| compound | symmetry | lab value | theory | result |
|---|---|---|---|---|
| Al₃C₅Zr₃ | P6₃/mmc, hexagonal | density 5.02 g/cm³ (ceramic) | r2SCAN+rVV10 | density 5.15 g/cm³; energy above competing phases -3 meV/atom; cohesive energy 6.86 eV/atom; states at Fermi level 0.08 per eV per atom |
| AlLa₃ | Pm-3m, cubic | density 5.576 g/cm³ (cubic, X-ray density) | r2SCAN+rVV10 | density 6.06 g/cm³; cohesive energy 4.33 eV/atom; states at Fermi level 1.407 per eV per atom |
| Ti3PdN | Pm-3m | - | r2SCAN meta-GGA | density 6.40 g/cm³; cohesive energy 5.70 eV/atom; states at Fermi level 0.43 per eV per atom |
| Au₇Cs₃In₁₀ | P-3m1, trigonal | - | r2SCAN meta-GGA | density 8.09 g/cm³; energy above competing phases 40 meV/atom; cohesive energy 2.80 eV/atom; states at Fermi level 0.31 per eV per atom |
| Hf₆MgO₁₆Y₂ | R-3, rhombohedral | - | r2SCAN meta-GGA | density 8.47 g/cm³; energy above competing phases 47 meV/atom; cohesive energy 7.47 eV/atom |
| ordered Sn₀.₅Ge₀.₅O₂ | Cmmm, orthorhombic | - | r2SCAN meta-GGA | density 6.62 g/cm³; energy above competing phases 51 meV/atom; cohesive energy 4.88 eV/atom |
| CaLi₂O₄Ti | I-42m, tetragonal | - | r2SCAN meta-GGA | density 3.10 g/cm³; energy above competing phases 25 meV/atom; cohesive energy 5.59 eV/atom |
| columbite-type magnesium metavanadate | - | - | r2SCAN+U | density 4.07 g/cm³; energy above competing phases 18 meV/atom |
| F₂ISb | Pca2₁, orthorhombic | - | r2SCAN+D4 | density 4.79 g/cm³; energy above competing phases 61 meV/atom |
| Ge₅Te₆ | Cc, monoclinic | - | r2SCAN meta-GGA | density 5.02 g/cm³; energy above competing phases 119 meV/atom; cohesive energy 2.94 eV/atom |
| Fe₂Pd | I4/mmm, tetragonal | - | r2SCAN meta-GGA | density 9.14 g/cm³; energy above competing phases 45 meV/atom; cohesive energy 4.52 eV/atom; states at Fermi level 0.82 per eV per atom |
| stannite Ag₂Se₄SiZn | - | - | r2SCAN meta-GGA | density 5.37 g/cm³; energy above competing phases 42 meV/atom; cohesive energy 3.18 eV/atom |
| N₂VZn | I-42d, tetragonal | - | r2SCAN meta-GGA | density 5.25 g/cm³; energy above competing phases 99 meV/atom; cohesive energy 4.62 eV/atom |
| Cu4Be10AuGa5S20 | I-4 | - | r2SCAN meta-GGA | density 3.84 g/cm³; energy above competing phases 34 meV/atom; cohesive energy 4.17 eV/atom |
| Ni₃O₈Pd | R-3m, rhombohedral | - | r2SCAN meta-GGA | density 5.29 g/cm³; energy above competing phases 23 meV/atom; cohesive energy 4.16 eV/atom |
| Ag₃As₁₂KSi₆Sn₄ | R3m, rhombohedral | - | r2SCAN+rVV10 | density 5.16 g/cm³; energy above competing phases 16 meV/atom; cohesive energy 3.60 eV/atom |
| SrSi2 | P63/mmc | SrSi2 (cubic, P4332): density 3.35 g/cm³ | r2SCAN meta-GGA | density 3.44 g/cm³; energy above competing phases 38 meV/atom; cohesive energy 4.10 eV/atom; states at Fermi level 0.28 per eV per atom |
| Ca5Sm2Rh | C2/m | - | DFT (PBEsol) | density 3.51 g/cm³; states at Fermi level 1.19 per eV per atom |
| Bi₃F₂O₄ | P4₂/mnm, tetragonal | - | r2SCAN+rVV10 | density 7.92 g/cm³; energy above competing phases 190 meV/atom; cohesive energy 3.86 eV/atom; states at Fermi level 0.34 per eV per atom |
| Cd₂CsLaS₂Te₂ | R-3m, rhombohedral | - | r2SCAN+rVV10 | density 4.99 g/cm³; energy above competing phases 50 meV/atom; cohesive energy 3.69 eV/atom |
| B₂ReTa₂ | P4/mbm, tetragonal | - | r2SCAN meta-GGA | density 15.89 g/cm³; energy above competing phases -37 meV/atom; cohesive energy 7.94 eV/atom; states at Fermi level 0.30 per eV per atom |
| CeO₁₆Zr₇ | P-42m, tetragonal | - | r2SCAN meta-GGA | density 4.85 g/cm³; cohesive energy 7.38 eV/atom |
| CaCuO2 | Cmcm | - | r2SCAN+U+rVV10 | density 4.57 g/cm³; energy above competing phases 26 meV/atom |
| delafossite AgO₂Sc | R-3m, rhombohedral | - | r2SCAN meta-GGA | density 5.57 g/cm³; energy above competing phases -31 meV/atom; cohesive energy 5.63 eV/atom |